Calculated properties

Compound  Symmetry  Case  Functional  E$_{vac}$ − E$_{VBM}$ [eV]
alpha-cesium pentaborate (001) surface  -  terminated by half a plane of O over 2 O, half a plane of B, B, half a plane of B, half a plane of O and O, from the bulk band edges  r2SCAN meta-GGA  8.8
WSb2O6  P-1  (100) surface, ending in Sb over O and O, from the bulk band edges  HSE06 hybrid DFT  6.4